## Sr₃Al₂P₄ in C2/c, #15
DD-r²SCANH results
theoretical largest eigenvalue gap in the neighborhood of the Fermi level: 2.276 eV
theoretical occupied-unoccupied gap: 2.276 eV

## KNa2BiBr6 in R3, Zn substituting for Na (site 2 of 2), 1 in 6
HSE06 results
theoretical largest eigenvalue gap in the neighborhood of the Fermi level: 2.399 eV
theoretical occupied-unoccupied gap: 1.019 eV
total spin magnetic moment of the cell: 1 μB
largest local magnetic moment (spin contribution): 0.430 μB